Computed values

formula & space group & theory & remark & result \\
\hline
ScRuGa2 & P21/m & r²SCAN & - & elastic stiffness constant C$_{44}$ 61.4 GPa; elastic stiffness constant C$_{55}$ 40.9 GPa; elastic stiffness constant C$_{66}$ 88.1 GPa; elastic stiffness constant C$_{15}$ -0.7 GPa; elastic stiffness constant C$_{25}$ 7.3 GPa; elastic stiffness constant C$_{35}$ -6.6 GPa \\
C$_{10}$H$_{13}$NO$_{6}$ & P1, #1 & r²SCAN+rVV10 & - & elastic stiffness constant C$_{45}$ -1.1 GPa; elastic stiffness constant C$_{46}$ 1.0 GPa; elastic stiffness constant C$_{56}$ 0.1 GPa \\
Bi$_{3}$SbTe$_{6}$ & R$\bar{3}$m, #166 & r²SCAN+rVV10 & - & elastic stiffness constant C$_{11}$ 71.5 GPa; elastic stiffness constant C$_{12}$ 18.9 GPa; elastic stiffness constant C$_{13}$ 18.5 GPa; elastic stiffness constant C$_{33}$ 32.6 GPa; elastic stiffness constant C$_{44}$ 20.0 GPa; elastic stiffness constant C$_{14}$ 10.4 GPa \\
AgCo$_{4}$Ti$_{5}$ & P4/mmm, #123 & r²SCAN & - & elastic stiffness constant C$_{11}$ 246 GPa; elastic stiffness constant C$_{12}$ 85.1 GPa; elastic stiffness constant C$_{13}$ 112 GPa; elastic stiffness constant C$_{33}$ 208 GPa; elastic stiffness constant C$_{44}$ 77.8 GPa; elastic stiffness constant C$_{66}$ 73.9 GPa \\
Ca$_{3}$Ga$_{3}$Rh & C2/m, #12 & r²SCAN & - & elastic stiffness constant C$_{11}$ 66.1 GPa; elastic stiffness constant C$_{12}$ 46.0 GPa; elastic stiffness constant C$_{13}$ 23.8 GPa; elastic stiffness constant C$_{22}$ 70.1 GPa; elastic stiffness constant C$_{23}$ 39.8 GPa; elastic stiffness constant C$_{33}$ 109 GPa \\
LaMg$_{3}$Sb$_{3}$ & R$\bar{3}$, #148 & r²SCAN+rVV10 & - & elastic stiffness constant C$_{15}$ -6.1 GPa \\
BaAgScTe2Se & Cmcm & r²SCAN+rVV10 & - & elastic stiffness constant C$_{11}$ 85.7 GPa; elastic stiffness constant C$_{12}$ 31.7 GPa; elastic stiffness constant C$_{13}$ 28.9 GPa; elastic stiffness constant C$_{22}$ 68.6 GPa; elastic stiffness constant C$_{23}$ 31.5 GPa; elastic stiffness constant C$_{33}$ 90.8 GPa \\
C$_{2}$Cl$_{5}$Pr$_{4}$ & Immm, #71 & r²SCAN & - & elastic stiffness constant C$_{11}$ 86.1 GPa; elastic stiffness constant C$_{12}$ 38.7 GPa; elastic stiffness constant C$_{13}$ 4.3 GPa; elastic stiffness constant C$_{22}$ 85.0 GPa; elastic stiffness constant C$_{23}$ 13.2 GPa; elastic stiffness constant C$_{33}$ 81.8 GPa \\
As$_{2}$Sr$_{2}$Zn & Ibam, #72 & r²SCAN+rVV10 & - & elastic stiffness constant C$_{11}$ 84.1 GPa; elastic stiffness constant C$_{12}$ 36.4 GPa; elastic stiffness constant C$_{13}$ 32.1 GPa; elastic stiffness constant C$_{22}$ 98.0 GPa; elastic stiffness constant C$_{23}$ 23.4 GPa; elastic stiffness constant C$_{33}$ 91.6 GPa \\
MnO$_{5}$PV & P$\bar{1}$, #2 & r²SCAN+U & - & elastic stiffness constant C$_{24}$ 11.9 GPa; elastic stiffness constant C$_{25}$ -2.0 GPa; elastic stiffness constant C$_{26}$ 2.1 GPa; elastic stiffness constant C$_{34}$ 20.0 GPa; elastic stiffness constant C$_{35}$ -5.4 GPa; elastic stiffness constant C$_{36}$ 23.5 GPa \\
InMoZr$_{6}$ & R$\bar{3}$, #148 & r²SCAN & - & elastic stiffness constant C$_{15}$ -3.7 GPa \\
Pt2Bi3Sb & P21 & r²SCAN+rVV10 & - & elastic stiffness constant C$_{11}$ 183 GPa; elastic stiffness constant C$_{12}$ 62.0 GPa; elastic stiffness constant C$_{13}$ 62.6 GPa; elastic stiffness constant C$_{22}$ 183 GPa; elastic stiffness constant C$_{23}$ 61.7 GPa; elastic stiffness constant C$_{33}$ 184 GPa \\
Fe$_{3}$Ni$_{2}$O$_{24}$P$_{6}$Ti & R3, #146 & r²SCAN+U & - & elastic stiffness constant C$_{15}$ 2.2 GPa \\
NiZn$_{4}$Zr & Pmma, #51 & r²SCAN & - & elastic stiffness constant C$_{11}$ 136 GPa; elastic stiffness constant C$_{12}$ 114 GPa; elastic stiffness constant C$_{13}$ 109 GPa; elastic stiffness constant C$_{22}$ 190 GPa; elastic stiffness constant C$_{23}$ 63.0 GPa; elastic stiffness constant C$_{33}$ 212 GPa \\
B$_{2}$Ir$_{5}$Sc$_{2}$V & P4/mbm, #127 & r²SCAN & - & elastic stiffness constant C$_{11}$ 393 GPa; elastic stiffness constant C$_{12}$ 158 GPa; elastic stiffness constant C$_{13}$ 192 GPa; elastic stiffness constant C$_{33}$ 401 GPa; elastic stiffness constant C$_{44}$ 130 GPa; elastic stiffness constant C$_{66}$ 133 GPa \\
double perovskite FeO$_{6}$Sr$_{2}$W & - & r²SCAN+U & - & elastic stiffness constant C$_{11}$ 222 GPa; elastic stiffness constant C$_{12}$ 94.0 GPa; elastic stiffness constant C$_{13}$ 127 GPa; elastic stiffness constant C$_{22}$ 190 GPa; elastic stiffness constant C$_{23}$ 109 GPa; elastic stiffness constant C$_{33}$ 228 GPa \\
Ba$_{2}$O$_{4}$Sc & I4/mmm, #139 & r²SCAN & - & elastic stiffness constant C$_{11}$ 172 GPa; elastic stiffness constant C$_{12}$ 59.7 GPa; elastic stiffness constant C$_{13}$ 57.0 GPa; elastic stiffness constant C$_{33}$ 172 GPa; elastic stiffness constant C$_{44}$ 31.8 GPa; elastic stiffness constant C$_{66}$ 56.4 GPa \\
Ni$_{6}$SiZr$_{2}$ & C2/m, #12 & r²SCAN & - & elastic stiffness constant C$_{11}$ 330 GPa; elastic stiffness constant C$_{12}$ 134 GPa; elastic stiffness constant C$_{13}$ 133 GPa; elastic stiffness constant C$_{22}$ 350 GPa; elastic stiffness constant C$_{23}$ 124 GPa; elastic stiffness constant C$_{33}$ 330 GPa \\
As$_{6}$Ca$_{5}$Ge$_{2}$ & Pbam, #55 & r²SCAN & - & elastic stiffness constant C$_{11}$ 75.8 GPa; elastic stiffness constant C$_{12}$ 45.3 GPa; elastic stiffness constant C$_{13}$ 17.5 GPa; elastic stiffness constant C$_{22}$ 80.6 GPa; elastic stiffness constant C$_{23}$ 29.7 GPa; elastic stiffness constant C$_{33}$ 111 GPa \\
Cr$_{2}$FeTe$_{4}$ & C2/m, #12 & r²SCAN & - & elastic stiffness constant C$_{11}$ 75.0 GPa; elastic stiffness constant C$_{12}$ 24.4 GPa; elastic stiffness constant C$_{13}$ 25.7 GPa; elastic stiffness constant C$_{22}$ 100 GPa; elastic stiffness constant C$_{23}$ 40.5 GPa; elastic stiffness constant C$_{33}$ 85.4 GPa \\
PtSc$_{2}$Si$_{3}$ & Fmmm, #69 & r²SCAN & - & elastic stiffness constant C$_{44}$ 77.6 GPa; elastic stiffness constant C$_{55}$ 51.7 GPa; elastic stiffness constant C$_{66}$ 47.1 GPa \\
GdLiO$_{2}$ & Pnma, #62 & r²SCAN & - & elastic stiffness constant C$_{44}$ 46.1 GPa; elastic stiffness constant C$_{55}$ 70.7 GPa; elastic stiffness constant C$_{66}$ 44.7 GPa \\
Ag$_{2}$Nb$_{4}$O$_{11}$ & Cc, #9 & r²SCAN & - & elastic stiffness constant C$_{44}$ 41.6 GPa; elastic stiffness constant C$_{55}$ 36.9 GPa; elastic stiffness constant C$_{66}$ 16.2 GPa; elastic stiffness constant C$_{15}$ -10.4 GPa; elastic stiffness constant C$_{25}$ -10.4 GPa; elastic stiffness constant C$_{35}$ -18.0 GPa \\
Bi$_{2}$ClO$_{4}$Yb & P4/mmm, #123 & r²SCAN & - & elastic stiffness constant C$_{11}$ 182 GPa; elastic stiffness constant C$_{12}$ 99.1 GPa; elastic stiffness constant C$_{13}$ 32.3 GPa; elastic stiffness constant C$_{33}$ 91.9 GPa; elastic stiffness constant C$_{44}$ 25.3 GPa; elastic stiffness constant C$_{66}$ 94.0 GPa \\
C10H20Br2GeS4 & P2/c & r²SCAN+rVV10 & - & elastic stiffness constant C$_{46}$ 2.7 GPa \\
AuGe$_{2}$S$_{2}$ & C2/m, #12 & r²SCAN+rVV10 & elastically unstable & elastic stiffness constant C$_{11}$ 32.5 GPa; elastic stiffness constant C$_{12}$ 19.0 GPa; elastic stiffness constant C$_{13}$ 19.8 GPa; elastic stiffness constant C$_{22}$ 128 GPa; elastic stiffness constant C$_{23}$ 16.9 GPa; elastic stiffness constant C$_{33}$ 79.5 GPa \\
Al$_{5}$Co$_{6}$Ta & Cmmm, #65 & r²SCAN & - & elastic stiffness constant C$_{11}$ 354 GPa; elastic stiffness constant C$_{12}$ 67.2 GPa; elastic stiffness constant C$_{13}$ 120 GPa; elastic stiffness constant C$_{22}$ 355 GPa; elastic stiffness constant C$_{23}$ 114 GPa; elastic stiffness constant C$_{33}$ 345 GPa \\
C$_{2}$H$_{10}$As$_{2}$N$_{2}$O$_{4}$ & C2/c, #15 & r²SCAN+rVV10 & - & elastic stiffness constant C$_{11}$ 33.7 GPa; elastic stiffness constant C$_{12}$ 12.8 GPa; elastic stiffness constant C$_{13}$ 12.7 GPa; elastic stiffness constant C$_{22}$ 52.4 GPa; elastic stiffness constant C$_{23}$ 11.6 GPa; elastic stiffness constant C$_{33}$ 27.1 GPa \\
InMg$_{2}$N$_{4}$V & Pmn2$_{1}$, #31 & r²SCAN & - & elastic stiffness constant C$_{11}$ 239 GPa; elastic stiffness constant C$_{12}$ 111 GPa; elastic stiffness constant C$_{13}$ 102 GPa; elastic stiffness constant C$_{22}$ 229 GPa; elastic stiffness constant C$_{23}$ 93.4 GPa; elastic stiffness constant C$_{33}$ 212 GPa \\
N$_{2}$S$_{2}$Te & C2/m, #12 & r²SCAN+rVV10 & - & elastic stiffness constant C$_{11}$ 67.8 GPa; elastic stiffness constant C$_{12}$ 16.6 GPa; elastic stiffness constant C$_{13}$ 4.5 GPa; elastic stiffness constant C$_{22}$ 67.0 GPa; elastic stiffness constant C$_{23}$ 4.9 GPa; elastic stiffness constant C$_{33}$ 12.9 GPa \\
CoMg$_{2}$ & Fddd, #70 & r²SCAN & - & elastic stiffness constant C$_{44}$ 29.7 GPa; elastic stiffness constant C$_{55}$ 21.5 GPa; elastic stiffness constant C$_{66}$ 43.1 GPa \\
K$_{3}$LaO$_{6}$Sb$_{2}$ & P$\bar{3}$m1, #164 & r²SCAN & - & elastic stiffness constant C$_{11}$ 90.7 GPa; elastic stiffness constant C$_{12}$ 35.6 GPa; elastic stiffness constant C$_{13}$ 14.8 GPa; elastic stiffness constant C$_{33}$ 58.8 GPa; elastic stiffness constant C$_{44}$ 14.5 GPa; elastic stiffness constant C$_{14}$ -2.9 GPa \\